Simulation summary

With vdW-DF-C09, we obtain for TaRh2 in Cmcm a density of states within about 0.2 eV of the Fermi level of 0.784 states/eV per atom.

Calculations on RuB in P63/mmc with HSE06 yield a density of states within about 0.2 eV of the Fermi level of 0.543 states/eV per atom and a mean Fermi velocity of 5.225 10⁵ m/s.

Calculations on Sc2Cu3Ga in R-3m with PBEsol+SOC yield a density of states within about 0.2 eV of the Fermi level of 0.702 states/eV per atom.

Calculations on trigonal Zr₂SSeTe₂ in P3m1, #156 (at 0.5 GPa) with LDA yield a density of states within about 0.2 eV of the Fermi level of 0.289 states/eV per atom.

Calculations on rhombohedral PbSiC₃ in R3̄m, #166 with rVV10 yield a density of states within about 0.2 eV of the Fermi level of 0.134 states/eV per atom.

With TPSS, we obtain for tetragonal ScPd₂Cu in P4/mmm, #123 a density of states within about 0.2 eV of the Fermi level of 0.376 states/eV per atom and a mean Fermi velocity of 2.606 10⁵ m/s.

With HSE06, we obtain for Hf2AlO in P63/mmc a density of states within about 0.2 eV of the Fermi level of 0.376 states/eV per atom.

With r2SCAN, we obtain for SrPt6B2 in P6/mmm a density of states within about 0.2 eV of the Fermi level of 0.257 states/eV per atom.

Calculations on tetragonal Pd₃Au in I4/mmm, #139 (at 4 GPa) with PBEsol yield a density of states within about 0.2 eV of the Fermi level of 1.558 states/eV per atom and a mean Fermi velocity of 2.501 10⁵ m/s.

Calculations on antiperovskite La₃InO in Pm3̄m, #221 with PBEsol yield a density of states within about 0.2 eV of the Fermi level of 0.620 states/eV per atom.

Calculations on ScInSb2Te6 in R3m with optB88-vdW yield a density of states within about 0.2 eV of the Fermi level of 0.225 states/eV per atom.

With PBEsol, we obtain for AlB2-type ZrB2 in P6/mmm a density of states within about 0.2 eV of the Fermi level of 0.105 states/eV per atom.

Calculations on orthorhombic TaP in Pnma, #62 with r2SCAN yield a density of states within about 0.2 eV of the Fermi level of 0.372 states/eV per atom.

Calculations on orthorhombic YScPdCu in Amm2, #38 with r2SCAN yield a density of states within about 0.2 eV of the Fermi level of 0.676 states/eV per atom, a mean Fermi velocity of 3.818 10⁵ m/s, a Drude plasma energy (mean over directions) of 3.786 eV and a resistivity times mean free path, ρλ (mean over directions) of 15.61 10⁻¹⁶ Ω m².

With WC, we obtain for rhombohedral BaPdAgGa in R3m, #160 a density of states within about 0.2 eV of the Fermi level of 0.571 states/eV per atom and a mean Fermi velocity of 5.259 10⁵ m/s.

With HSEsol, we obtain for orthorhombic Cu₅Ga in Cmmm, #65 (+2% biaxial strain parallel to (001)) a density of states within about 0.2 eV of the Fermi level of 0.223 states/eV per atom and a mean in-plane stress, positive in tension of 0.532 GPa.